DFT results

Within PBEsol, the band of the rock of CH3 bonded to O (2 modes per cell) at the reacting site after the step O-HfCl3* + MeOH → O-HfCl2(OMe)* + HCl (earlier: HfCl4 binds at O-H and loses Cl as HCl) on α-cristobalite SiO<sub>2</sub>(101) surface with 4.9 single silanol groups per nm² (supercell cross-section 1.6 nm²) (remark: such values missed their lab check in r2SCAN+rVV10; the product may have lower forms) is found to have an intensity-weighted centroid of the harmonic frequencies of 1139 cm-1.
The band of the symmetric C-H stretch of CH3 bonded to Al (one mode per cell) at the reacting site before the step O-AlMe(OiPr)* + H2O → O-Al(OH)(OiPr)* + CH4 (earlier: AlMe2(OiPr) monomer binds at O-H and loses Me as CH4) on OH-terminated amorphous InGaZnO<sub>4</sub> (6.9 OH nm⁻²) (supercell cross-section 1.2 nm²) was studied in rev-vdW-DF2 (remark: such values missed their lab check in r2SCAN+rVV10; one small patch, and a learned potential made the glass), where its ω<sub>harm</sub> equals 2927 cm-1.
A defect pair of antisite Si on the C sublattice and antisite Si on the C sublattice (Si<sub>C</sub>–Si<sub>C</sub>) in 4H-silicon carbide (4H polytype, charge +2, Cs symmetry, local vibrational mode: the 2nd highest of 3, mostly of atoms other than the defect's Si, in a phonon gap) was studied in HSE06 at r²SCAN's lattice (remark: its lab check passed, but had no case like this), where its harmonic vibrational wavenumber equals 664 cm-1.
Within PBEsol, the band of the bend of CH bonded to two C and Ru (mixed with the bend of CH bonded to two C; skeletal bend at CH bonded to two C and Ru; the 5th highest in wavenumber of 6 such; 2 modes per cell) at the reacting site before the step C5H5* + H* → CpH (earlier: CpH dissociates at a bond to H) on bare Ru(0001) (1.0 nm² cell) (remark: such values missed their lab check in r2SCAN+rVV10) is found to have an intensity-weighted centroid of the harmonic frequencies of 751 cm-1.
Within r2SCAN, Ga on Ge's site next to interstitial F in diamond-cubic Ge [Fd-3m] (at the measured lattice, charge 0, C1 but nearly Cs symmetry, local vibrational mode: the 2nd highest of 2) is found to have a harmonic vibrational wavenumber of 312 cm-1 and a harmonic frequency calculated in the 64-atom host supercell with one k-point of 312 cm-1.
The band of the Al-O stretch of OH bonded to two Al (one mode per cell) at the reacting site after the step O-SiMe3* + AlMe3 → O-AlMe2* + SiMe4 (earlier: SiMe3(NMe2) binds at O-H and loses NMe2 as HNMe2) on hydroxylated α-Al2O3(0001), with 15.3 bridging OH per nm² (1.4 nm² cell) was studied in rev-vdW-DF2 (remark: such values missed their lab check in r2SCAN+rVV10; the product may have lower forms; less sure, as it couples to atoms that were held), where its ω<sub>harm</sub> equals 663 cm-1.
The band of the rock of CH3 bonded to C (mixed with the rock of CH3 bonded to N; the higher in wavenumber of 2 such; 2 modes per cell) at the reacting site before the step N-Hf(NH2)(NEtMe)2* + NH3 → N-Hf(NH2)2(NEtMe)* + HNEtMe (earlier: Hf(NEtMe)4 binds at N-H and loses NEtMe as HNEtMe, then NH3 replaces the grafted group's NEtMe with NH2, releasing HNEtMe) on β-Si<sub>3</sub>N<sub>4</sub>(0001) with 6.0 NH<sub>2</sub>/nm² and 6.0 NH/nm² (supercell cross-section 1.5 nm²) was studied in rev-vdW-DF2 (remark: such values missed their lab check in r2SCAN+rVV10), where its intensity-weighted centroid of the harmonic frequencies equals 1060 cm-1.
Within r²SCAN+rVV10, the band of the antisymmetric deformation of GeH3 bonded to Ge (mixed with the antisymmetric deformation of GeH3 bonded to Si; 2 modes per cell) at the reacting site after the step Ge2H6(g) → GeH3* + GeH3* (at two bonded surface atoms (bare Si and bare Ge)) on otherwise H-covered Si(110) (1.3 nm² cell) (remark: the product may have lower forms) is found to have an intensity-weighted centroid of the harmonic frequencies of 869 cm-1 and a harmonic vibrational frequency upon H-to-D isotopic substitution of 618 cm-1.
The band of the Al-O stretch of O bonded to Al and two Hf (mixed with the skeletal bend at Hf bonded to six O; one mode per cell) at the reacting site after the step O-H* + AlEt3 → O-AlEt2* + C2H6 on hydroxylated m-HfO<sub>2</sub>(-111) surface (OH coverage: 2.3 nm⁻² terminal, 2.3 nm⁻² bridging) (supercell cross-section 1.3 nm²) was studied in r²SCAN+rVV10 (remark: such values missed their lab check in r2SCAN+rVV10; the product may have lower forms), where its ω<sub>harm</sub> equals 766 cm-1 and its harmonic vibrational frequency upon H-to-D isotopic substitution equals 776 cm-1.
Within r2SCAN, a defect pair of In-site Be and antisite P on the In sublattice (Be<sub>In</sub>–P<sub>In</sub>) in zinc-blende indium(III) phosphide [F-43m] (charge -1, Cs symmetry, local vibrational mode: the 13th highest of 13 found about its light atoms, mainly a stretch of P-P, in a phonon gap) (remark: its lab check passed, but had no case like this; further local modes may be missing; the cell may be too small) is found to have a harmonic vibrational wavenumber of 193 cm-1.
Within PBEsol, the band of the rock of CH3 bonded to Si (mixed with the antisymmetric Si-C stretch of CH3 bonded to Si; the 3rd highest in wavenumber of 3 such; 2 modes per cell) at the reacting site after the step SiMe3(NMe2) → SiMe3* + NMe2* on bare Au(111) (1.2 nm² cell) (remark: such values missed their lab check in r2SCAN+rVV10; the real surface's full reconstruction is left out; the product may have lower forms) is found to have an intensity-weighted centroid of the harmonic frequencies of 651 cm-1.
Si-site B (B<sub>Si</sub>) in sinoite (disilicon dinitride oxide) (charge +1, C1 symmetry, local vibrational mode: the 3rd highest of 3, in a phonon gap) was studied in r2SCAN (remark: its lab check passed, but had no case like this), where its harmonic vibrational wavenumber equals 820 cm-1, its harmonic wavenumber ν̃ after ¹¹B → ¹⁰B isotope substitution of the defect boron atom equals 823 cm-1 and its harmonic LVM frequency for ¹⁵N instead of ¹⁴N at one nitrogen located 1.58 Å from the defect boron equals 805 cm-1.
Within PBEsol, the band of the rock of CH3 bonded to C (mixed with the bend of CH bonded to two C and Ru; 2 modes per cell) at the reacting site after the step Ru(EtCp)2 → C14H17Ru* + H* (Ru(EtCp)2 dissociates at a C-H bond of an ethyl's CH3) on clean (111) surface of iridium (supercell cross-section 1.0 nm²) (remark: such values missed their lab check in r2SCAN+rVV10; the product may have lower forms) is found to have an intensity-weighted centroid of the harmonic frequencies of 1032 cm-1.
Within PBEsol at r²SCAN's lattice, B on Ga's site next to interstitial F in wurtzite GaN [P63mc] (charge 0, C1 but nearly Cs symmetry, local vibrational mode: the 3rd highest of 7) (remark: may lie within the host's longitudinal optical band) is found to have a harmonic vibrational wavenumber of 774 cm-1.
Within r2SCAN, a defect pair of Ge-site Si and Ge-site Si (Si<sub>Ge</sub>–Si<sub>Ge</sub>) in hexagonal germania (charge 0, C1 symmetry, local vibrational mode: the 16th highest of 16, in a phonon gap) (remark: its lab check passed, but had no case like this) is found to have a harmonic vibrational wavenumber of 367 cm-1 and a harmonic LVM frequency (²⁸Si → ³⁰Si at both defect Si atoms) of 365 cm-1.
The band of the bend of GeH bonded to three Si (2 modes per cell) at the reacting site before the step O-H* + SiMe3(NMe2) → O-SiMe3* + HNMe2 on Si<sub>0.5</sub>Ge<sub>0.5</sub>(100) bearing OH at the Si end and H at the Ge end of each dimer, zigzagging along the dimer row (supercell cross-section 1.2 nm²) was studied in rev-vdW-DF2 (remark: one random arrangement of the alloy), where its intensity-weighted centroid of the harmonic frequencies equals 534 cm-1.